Al₂Sc (Fd3̄m), aluminum interstitial, Sc-site Al-Sc split dumbbell, nearest low-index direction ⟨1-11⟩ | r²SCAN + dilute-defect thermodynamics with r²SCAN vibrations (remark: not checked against measurements) | log10 ceq (per lattice site) at 400 °C, stoichiometric composition: -26.8 | log10 ceq (per lattice site) at 400 °C, Al-rich by 0.2 at.%: -24.0 | log10 ceq (per lattice site) at 400 °C, Sc-rich by 0.2 at.%: -29.5